Computed values

## adsorbed HCl on clean IrO₂(110), coverage 0.83 per nm², reacted: split into Cl (on Ir) and H (on O), 1 Cl-H bond opened
r2SCAN+rVV10 results
remark: the thin slab distorts
d_min(Cl_ads-Ir_surf): 2.29 Å
d_min(H_ads-O_surf): 0.98 Å
shortest hydrogen bond donated by surface O-H groups, H···Cl distance: 2.28 Å